Calculated properties

LDA run on CuSnBi [F-43m] finished: ΔEf = 0.09 eV atom⁻¹
WC run on Sr2PdPtAs2 [Pc] (remark: doubtful: it includes the strain energy of another functional's geometry) finished: ΔEf = -0.99 eV atom⁻¹
RPA@r2SCAN run on VTaCN [P-6m2] finished: ΔEf = -0.67 eV atom⁻¹
PET-OMAD-S (machine-learned potential) run on MgInAl [Imma] finished: ΔEf = 0.07 eV atom⁻¹